DFT results

Formula  Space group  Functional  ρλ figure of merit for c-axis transport [10⁻¹⁶ Ω m²]
NiAl  R-3m  DFT-PBEsol  7.271
AlAg  P4/mmm  revPBE  8.572